{"compound": "tetragonal ordered Sr0.5Ca0.5RuO3", "space_group": "I-42m", "system": "-2.4% biaxial strain in the (001) plane", "method": "PBEsol", "magnetic moment per atom [μ_B/atom]": 0.32}
{"compound": "trigonal Mn2ZnTe3 (manganese zinc telluride)", "space_group": "P-3m1", "system": "-1.5% uniaxial strain along [0001]", "method": "PBEsol", "cell volume per atom [Å³/atom]": 21.8}
{"compound": "hexagonal Li2NF", "space_group": "P-6m2", "system": "at 5 GPa", "method": "revPBE", "density of states within about 0.2 eV of the Fermi energy [states/eV per atom]": 0.100}
{"compound": "ScGaN2", "space_group": "P3m1", "method": "HSE06", "theoretical electronic band gap [eV]": 3.29}